First-principles data

MgGe2O5 [P-1, no. 2] by r²SCAN (remark: without LO-TO splitting) => highest phonon wavenumber at q = 0 (without LO–TO splitting) 858 1/cm
V2ScK3O8 [P-3m1, no. 164], electrons by r²SCAN + SOC => maximum PF/τ at room temperature 11 ×10¹⁰ W/(m K² s), maximum PF/τ at 600 K 23 ×10¹⁰ W/(m K² s), maximum PF/τ at 900 K 32 ×10¹⁰ W/(m K² s)
AuNaO2 [Cmcm, no. 63], holes by HSE06 + SOC => 600 K Seebeck coefficient when doped to 1e+18 carriers per cubic centimeter 745 μV/K, 600 K Seebeck coefficient when doped to 1e+19 carriers per cubic centimeter 547 μV/K, 600 K Seebeck coefficient when doped to 1e+20 carriers per cubic centimeter 352 μV/K, 600 K Seebeck coefficient when doped to 1e+21 carriers per cubic centimeter 177 μV/K
Y3LaS6 [P2_1/m, no. 11] by r²SCAN => high-frequency dielectric constant 6.19, ionic dielectric constant 9.48, refraction index 2.49, optical anisotropy Δn 0.045, optical reflectivity at photon energies below E_g 0.182, α_el 36.5 Å³ per formula unit